Calculated properties

When rhodonite (MnSiO₃) (P1̄, #2) is calculated with r2SCAN+U, the percent change of axes for 1 percent of volume (a) is 0.36, the percent change of axes for 1 percent of volume (b) is 0.31 and the percent change of axes for 1 percent of volume (c) is 0.39.
We ran r2SCAN+rVV10 on Zn3In2S6 (P3m1) and found that its percent change of axes for 1 percent of volume (a) is 0.31 and its percent change of axes for 1 percent of volume (c) is 0.38.
We ran r2SCAN on Rb₂GeSi₃O₉ (P6₃/m, #176) and found that its percent change of axes for 1 percent of volume (a) is 0.40 and its percent change of axes for 1 percent of volume (c) is 0.19.
We ran r2SCAN+rVV10 on chalcopyrite ZnGeSb₂ and found that its percent change of axes for 1 percent of volume (a) is 0.34 and its percent change of axes for 1 percent of volume (c) is 0.32.
When Ba₂Ag₂NiO₂Se₂ (I4/mmm, #139) is calculated with r2SCAN, the percent change of axes for 1 percent of volume (a) is 0.18 and the percent change of axes for 1 percent of volume (c) is 0.64.
We ran r2SCAN on theta-TaN (P6̄m2, #187) and found that its percent change of axes for 1 percent of volume (a) is 0.35 and its percent change of axes for 1 percent of volume (c) is 0.29.
We ran r2SCAN on rhombohedral Y₂Co₁₇ (remark: In frozen waves, with the same functional and other k-points, the mode nearest to the one at 24 cm⁻¹ lies at 50, so that frequency is doubtful) and found that its percent change of axes for 1 percent of volume (a) is 0.33 and its percent change of axes for 1 percent of volume (c) is 0.35.
We ran r2SCAN on BaRh₂B₂ (I4/mmm, #139) and found that its percent change of axes for 1 percent of volume (a) is 0.20 and its percent change of axes for 1 percent of volume (c) is 0.60.
We ran r2SCAN on Sr₃Ga₃Ge₂SbO₁₄ (P321, #150) and found that its percent change of axes for 1 percent of volume (a) is 0.39 and its percent change of axes for 1 percent of volume (c) is 0.22.
We ran r2SCAN+rVV10 on rhombohedral graphite (C) (R3̄m, #166) and found that its percent change of axes for 1 percent of volume (a) is 0.03 and its percent change of axes for 1 percent of volume (c) is 0.94.
When Eu4As2O (I4/mmm) is calculated with r2SCAN+rVV10, the percent change of axes for 1 percent of volume (a) is 0.32 and the percent change of axes for 1 percent of volume (c) is 0.36.
When CaTi₂O₄ (Cmcm, #63) is calculated with r2SCAN+U, the percent change of axes for 1 percent of volume (a) is 0.36, the percent change of axes for 1 percent of volume (b) is 0.33 and the percent change of axes for 1 percent of volume (c) is 0.31.